DFT results

When the reaction Ru(tmm)(CO)3 → Ru(tmm)(CO)2* + CO* (Ru(tmm)(CO)3 = tricarbonyl(trimethylenemethane)ruthenium) at a full inhibitor layer of hexafluoroacetylacetone (enol) (bound by Hhfac → C5HO2F6* + ½ H2; 2.7 per nm²) on pristine Cu(111) (1.48 nm² periodic slab, gas held at 10 Pa) is calculated with transition-state theory on r2SCAN+rVV10 (remark: not checked against measurements; a higher saddle may lie on the way; from a constrained structure, not a true saddle; the inhibitors move aside, over an unknown barrier; with estimated vibrations), the log10 of the forward prefactor in s⁻¹ at 250 °C, with the adsorbed state as the initial state is 12.6, the log10 of the first-order rate constant for reaction of the adsorbed species, in s⁻¹, at 250 °C is -6.1 and the log10 of the forward rate per site in s⁻¹ at 250 °C, ignoring the reverse reaction is -16.0.

When the reaction O-H* + HfCl4 → O-HfCl3* + HCl at a full inhibitor layer of pinacolborane (bound by HBpin + H* → BC6H12O2* + H2; 3.3 per nm²) on a-HfO$_2$ (6.7 OH/nm²) (1.19 nm² periodic slab, gas held at 10 Pa) is calculated with transition-state theory on r2SCAN+rVV10 (remark: not checked against measurements; from a constrained structure, not a true saddle; one patch of a glass that a learned potential made; the true top may be higher; with estimated vibrations), the log10 of the forward prefactor in s⁻¹ at 250 °C, with the adsorbed state as the initial state is 11.4 and the log10 of the first-order rate constant for reaction of the adsorbed species, in s⁻¹, at 250 °C is -5.1.

When the reaction [C4H9S]* + Ru(tmm)(CO)3 → [C4H9S]Ru(tmm)(CO)2* + CO (Ru(tmm)(CO)3 = tricarbonyl(trimethylenemethane)ruthenium) at a full inhibitor layer of butanethiol (bound by BuSH → C4H9S* + ½ H2; 6.1 per nm²) on pristine W(110) (1.48 nm² periodic slab, gas held at 10 Pa) is calculated with transition-state theory on r2SCAN+rVV10 (remark: not checked against measurements; from a constrained structure, not a true saddle; with estimated vibrations), the log10 of the forward prefactor in s⁻¹ at 250 °C, with the adsorbed state as the initial state is 10.3 and the log10 of the first-order rate constant for reaction of the adsorbed species, in s⁻¹, at 250 °C is -68.2.